When a (110)-oriented film of SnAs (roughly 12 Å in thickness, outermost Sn sites occupied by Al) is calculated with WC, the theoretical band gap is 0.00 eV. We ran hybrid DFT (HSE06) on Co2Ni3Pt5Cu6 (P1) and found that its theoretical band gap is 0.00 eV. When a (11-20)-oriented SrMg5P4 surface (P-3m1) (6.3 Å thick layer) is calculated with DFT (PBEsol), the theoretical band gap is 0.91 eV. When a (11-20)-oriented film of BaMoF6 (approximately 11 Å thick, indexed in the unit cell of the ordered structure) is calculated with DFT (PBEsol), the theoretical band gap is 0.00 eV. When a (110)-oriented Cs2PtF6 surface (Fm-3m) (9.5 Å thick layer) is calculated with PBE0@PBE, the theoretical band gap is 5.38 eV. We ran hybrid DFT (HSE06) on a (100) film of Zr3Ta2C5 (about 14 Å thick ({211} on the underlying cubic axes), with Cr for the outermost Ta) and found that its theoretical band gap is 0.00 eV. When a (010)-oriented CaAg2GeF8 surface (Cmmm) (11.4 Å thick layer) is calculated with DFT-LDA, the theoretical band gap is 1.74 eV. We ran HISS on a (100)-oriented WRh3 surface (Pmmn) (10.8 Å thick layer) and found that its theoretical band gap is 0.00 eV. We ran HISS on a free-standing 2D crystal of Ag2WSe4 (I-42m) (thickness 1 layer) and found that its theoretical band gap is 2.09 eV. When a (010)-oriented MgRuGa2 surface (P21/c) (7.4 Å thick layer) is calculated with DFT-LDA, the theoretical band gap is 0.00 eV. We ran PBEsol+DMFT on MgInVCl6 (P312) and found that its theoretical band gap is 0.00 eV. When Ti2V2CN3 (R-3m) is calculated with DFT (r2SCAN), the theoretical band gap is 0.00 eV. When YSnSbO6 (P-31m) is calculated with hybrid DFT (HSE06), the theoretical band gap is 3.60 eV. When a (001)-oriented MoSi2-type OsAl2 surface (4.1 Å thick layer) is calculated with hybrid DFT (HSE06), the theoretical band gap is 0.00 eV. When CaOCl (C2/m) is calculated with DFT-LDA, the theoretical band gap is 2.91 eV. We ran DFT (PBEsol) on a (0001)-oriented Nb3C2 surface (R-3c) (10.0 Å thick layer) and found that its theoretical band gap is 0.00 eV. When a (11-20)-oriented CdBiSb surface (P3m1) (12.8 Å thick layer) is calculated with DFT (PBEsol), the theoretical band gap is 0.00 eV. When Fe6AlSi5 (Immm) is calculated with hybrid DFT (HSE06), the theoretical band gap is 0.00 eV. When a (10-10)-oriented CoIn6Bi2 surface (P-62m) (6.9 Å thick layer) is calculated with hybrid DFT (HSE06), the theoretical band gap is 0.00 eV. We ran DFT (r2SCAN) on L1₂-ordered Pt3Ag and found that its theoretical band gap is 0.00 eV. We ran hybrid DFT (HSE06) on a (10-10)-oriented Cd5ZnSe6 surface (P31m) (19.1 Å thick layer) and found that its theoretical band gap is 2.02 eV. We ran MS1 on the (100) surface of Ruddlesden-Popper Ba2SnO4 (I4/mmm) (4.2 Å film) and found that its theoretical band gap is 2.58 eV. When HfV2SnS8 (Pm) is calculated with DFT (r2SCAN), the theoretical band gap is 0.00 eV. We ran DFT (r2SCAN) on Co4Ag4CuRu3 (Cm) and found that its theoretical band gap is 0.00 eV. We ran DFT (r2SCAN) on a (11-20)-oriented TiTa2NbMo4 surface (R-3m) (11.3 Å thick layer) and found that its theoretical band gap is 0.00 eV. We ran SOGGA on ZrTi2Sn2S10 (C2/m) and found that its theoretical band gap is 0.30 eV. We ran DFT (PBEsol) on CsBeF3 (P212121) and found that its theoretical band gap is 6.83 eV. When a (100)-oriented YbCuAs2 surface (P4/nmm) (5.8 Å thick layer) is calculated with DFT (r2SCAN), the theoretical band gap is 0.00 eV. We ran DFT (r2SCAN) on Sc5Cu4Al (P4/mmm) and found that its theoretical band gap is 0.00 eV. We ran DFT (r2SCAN) on CuZnGaSe3 (Cm) and found that its theoretical band gap is 0.43 eV. We ran hybrid DFT (HSE06) on ordered Cd0.5Zn0.5Te0.375S0.625 (Cm) and found that its theoretical band gap is 1.56 eV. When ordered Mg0.5Cd0.25Zn0.25Se (Cm) is calculated with hybrid DFT (HSE06), the theoretical band gap is 2.59 eV.